tin disulfide (R-3m, no. 166), n-type conduction; HSE06+SOC; thermopower at 900 K for a doping level of 1e+18 cm⁻³ -693 μV K⁻¹; thermopower at 900 K for a doping level of 1e+19 cm⁻³ -494 μV K⁻¹; thermopower at 900 K for a doping level of 1e+20 cm⁻³ -298 μV K⁻¹; thermopower at 900 K for a doping level of 1e+21 cm⁻³ -120 μV K⁻¹
Se2SnSr (Cm, no. 8), hole transport; HSE06+SOC; thermopower at 900 K for a doping level of 1e+18 cm⁻³ 324 μV K⁻¹; thermopower at 900 K for a doping level of 1e+19 cm⁻³ 293 μV K⁻¹; thermopower at 900 K for a doping level of 1e+20 cm⁻³ 156 μV K⁻¹
Cu2InAlTe4 (I-42m), holes; HSE06+SOC; thermopower at 900 K for a doping level of 1e+18 cm⁻³ 579 μV K⁻¹; thermopower at 900 K for a doping level of 1e+19 cm⁻³ 410 μV K⁻¹; thermopower at 900 K for a doping level of 1e+20 cm⁻³ 223 μV K⁻¹; thermopower at 900 K for a doping level of 1e+21 cm⁻³ 90 μV K⁻¹
X1-LSO, n-type conduction; r2SCAN+SOC; thermopower at 900 K for a doping level of 1e+18 cm⁻³ -543 μV K⁻¹; thermopower at 900 K for a doping level of 1e+19 cm⁻³ -346 μV K⁻¹; thermopower at 900 K for a doping level of 1e+20 cm⁻³ -162 μV K⁻¹
AlMnSi (Pnma, no. 62), n-type conduction; r2SCAN+SOC (remark: The undoped crystal's own electrons and holes change the coefficient by 10 μV/K or more up to 10¹⁸ per cm³ at 600 K and up to 10¹⁹ at 900 K, and the second set's often at heavier doping and lower temperature too. Those values hang on the gap, and on giving electrons and holes the same relaxation time); thermopower at 900 K for a doping level of 1e+18 cm⁻³ -145 μV K⁻¹; thermopower at 900 K for a doping level of 1e+19 cm⁻³ -435 μV K⁻¹; thermopower at 900 K for a doping level of 1e+20 cm⁻³ -426 μV K⁻¹; thermopower at 900 K for a doping level of 1e+21 cm⁻³ -234 μV K⁻¹
lanthanum disilicate (C2/m, no. 12), n-type conduction; HSE06+SOC; thermopower at 900 K for a doping level of 1e+18 cm⁻³ -590 μV K⁻¹; thermopower at 900 K for a doping level of 1e+19 cm⁻³ -394 μV K⁻¹; thermopower at 900 K for a doping level of 1e+20 cm⁻³ -214 μV K⁻¹; thermopower at 900 K for a doping level of 1e+21 cm⁻³ -133 μV K⁻¹
3R-zirconium dichloride, n-type conduction; HSE06+SOC; thermopower at 900 K for a doping level of 1e+18 cm⁻³ -740 μV K⁻¹; thermopower at 900 K for a doping level of 1e+19 cm⁻³ -556 μV K⁻¹; thermopower at 900 K for a doping level of 1e+20 cm⁻³ -359 μV K⁻¹; thermopower at 900 K for a doping level of 1e+21 cm⁻³ -171 μV K⁻¹
orthorhombic perovskite yttrium cobaltite, n-type conduction; HSE06+SOC; thermopower at 900 K for a doping level of 1e+18 cm⁻³ -802 μV K⁻¹; thermopower at 900 K for a doping level of 1e+19 cm⁻³ -603 μV K⁻¹; thermopower at 900 K for a doping level of 1e+20 cm⁻³ -406 μV K⁻¹; thermopower at 900 K for a doping level of 1e+21 cm⁻³ -213 μV K⁻¹
Bi2CaO4 (C2/m, no. 12), hole transport; r2SCAN+SOC; thermopower at 900 K for a doping level of 1e+18 cm⁻³ 845 μV K⁻¹; thermopower at 900 K for a doping level of 1e+19 cm⁻³ 646 μV K⁻¹; thermopower at 900 K for a doping level of 1e+20 cm⁻³ 448 μV K⁻¹; thermopower at 900 K for a doping level of 1e+21 cm⁻³ 252 μV K⁻¹
GeAs4Se7 (P-3m1), electrons; r2SCAN+SOC (remark: The undoped crystal's own electrons and holes change the coefficient by 10 μV/K or more up to 10¹⁸ per cm³ at 600 K and up to 10¹⁹ at 900 K, and the second set's often at heavier doping and lower temperature too. Those values hang on the gap, and on giving electrons and holes the same relaxation time. r2SCAN usually makes a gap too narrow. HSE06 gives these bands a gap of 0.66 eV); thermopower at 900 K for a doping level of 1e+18 cm⁻³ -71 μV K⁻¹; thermopower at 900 K for a doping level of 1e+19 cm⁻³ -201 μV K⁻¹; thermopower at 900 K for a doping level of 1e+20 cm⁻³ -213 μV K⁻¹; thermopower at 900 K for a doping level of 1e+21 cm⁻³ -128 μV K⁻¹
YAB (YAB), hole transport; r2SCAN+SOC (remark: The holes are so heavy that they may hop rather than move in bands, which the calculation assumes); thermopower at 900 K for a doping level of 1e+18 cm⁻³ 961 μV K⁻¹; thermopower at 900 K for a doping level of 1e+19 cm⁻³ 763 μV K⁻¹; thermopower at 900 K for a doping level of 1e+20 cm⁻³ 565 μV K⁻¹; thermopower at 900 K for a doping level of 1e+21 cm⁻³ 369 μV K⁻¹
hexagonal yttrium oxysulfide (P-3m1, no. 164), n-type conduction; HSE06+SOC; thermopower at 900 K for a doping level of 1e+18 cm⁻³ -659 μV K⁻¹; thermopower at 900 K for a doping level of 1e+19 cm⁻³ -461 μV K⁻¹; thermopower at 900 K for a doping level of 1e+20 cm⁻³ -269 μV K⁻¹; thermopower at 900 K for a doping level of 1e+21 cm⁻³ -116 μV K⁻¹